We ran DFT (PBE) on the (001) monoclinic N$_5$Ti$_3$Zr$_2$ surface (C2/m) (thickness t = 9.8 Å) (remark: doubtful: it includes the strain energy of another functional's geometry) and found that its surface energy is 1.82 J/m^2.